Calculated properties

- Ag₆Cr₂O₈BrCl (P4mm): PET-MAD-S 1.6 (machine-learned potential) (remark: doubtful: the cell and its end members may not have kept one structure) excess enthalpy over a mechanical mixture of P4/nmm Ag₃CrO₄Cl and P4/nmm Ag₃CrO₄Br 0.353 meV per atom